Simulation summary

formula & space group & system & theory & remark & core-level O 1s binding-energy shift (relative to the perfect crystal) [eV] & initial-state part of the O 1s shift (relative to the perfect crystal) [eV] & final-state (screening) part of the O 1s shift (relative to the perfect crystal) [eV] \\
\hline
HfSiO4 & I41/amd & N on O's site next to Si on Hf's site, charge +1, atom: O with 1 N at 1.52 Å, 1 Si at 1.70 Å and 1 Hf at 2.29 Å, 1.5 Å from the defect & r2SCAN ΔSCF & such values missed their lab check & 2.18 & 2.36 & -0.18 \\